DFT results

formula, case, theory, remark, result
Heusler AgAuZn₂, "orientation-averaged, single crystal, diffuse surface scattering (p = 0)", PBEsol + a Boltzmann size-effect model, not checked against measurements; its bulk resistivity comes from a calculation that missed its lab check, "295 K resistivity of a square nanowire, 5 nm × 5 nm cross-section 22.6 μΩ-cm; 295 K resistivity of a square nanowire, 10 nm × 10 nm cross-section 14.5 μΩ-cm; 295 K resistivity of a square nanowire, 20 nm × 20 nm cross-section 10.3 μΩ-cm; 295 K resistivity of a square nanowire, 50 nm × 50 nm cross-section 7.82 μΩ-cm"
TaI₄ surface species on an Al₃Ta(110) slab with aluminum termination, -, optB88-vdW//rev-vdW-DF2, the same calculation in rev-vdW-DF2 missed its lab check, E_ad (negative = bound) -3.50 eV; formation energy E_f with respect to solid tantalum and gaseous HI and H₂ -5.85 eV